{"formula": "Dy2OS2", "sg": "Pnma", "case": "at 600 K", "xc": "r2SCAN meta-GGA", "median v_g of heat-carrying phonons along the direction of lowest κ [km/s]": 1.8, "median lifetime of phonons carrying heat along the worst-conducting direction [ps]": 15}
{"formula": "rubidium hexachloroplatinate", "sg": "Fm-3m, no. 225", "xc": "r2SCAN+rVV10 and r2SCAN", "frequency of the most intense IR-active phonon [1/cm]": 329, "intensity of the strongest infrared line [km/mol]": 330, "summed IR intensity ΣI_IR [km/mol]": 480, "frequency of the highest polar LO mode [1/cm]": 340}
{"formula": "SrVO2(PO4)", "sg": "P2_1/c, no. 14", "case": "temp. 300 K", "xc": "r2SCAN meta-GGA", "frequency at 50% cumulative lattice thermal conductivity [1/cm]": 51, "frequency at 90% cumulative lattice thermal conductivity [1/cm]": 171}
{"formula": "PtSeS", "sg": "P21/m", "xc": "r2SCAN+rVV10", "lattice vibrational free energy at 50 K [meV per atom]": 38, "lattice vibrational free energy at 100 K [meV per atom]": 35, "lattice vibrational free energy at 200 K [meV per atom]": 20, "lattice vibrational free energy at 298 K [meV per atom]": -6, "lattice vibrational free energy at 600 K [meV per atom]": -125, "lattice vibrational free energy at 1000 K [meV per atom]": -343}